Calculated properties

Q: What does r2SCAN meta-GGA give for a (11-23)-oriented rhombohedral BeAlAsTe surface (R3m) (remark: may be polar)?
A: The E$_{surf}$ is 0.82 J/m2.

Q: What does r2SCAN+rVV10 give for a (11-21)-oriented hexagonal NF$_3$ surface (P6$_3$mc)?
A: The E$_{surf}$ is 0.09 J/m2.